Computed values

| crystal | case | functional | remark | quadrupole coupling C_Q of ¹⁷O [MHz] |
|---|---|---|---|---|
| amorphous-phase InGaZnO$_4$ | O atom (bonded to 2 In and 1 Ga; 3.58 Å from the defect) at an O vacancy (charge +2; the missing O was bonded to 2 In and 1 Zn; nearest metals In at 1.9 Å, In at 2.3 Å, Zn at 2.4 Å, Ga at 3.4 Å and Ga at 3.5 Å) | LAK on r2SCAN geometries | such values missed their lab check; a learned potential made the glass; includes a lasting rearrangement of the glass | 4.68 |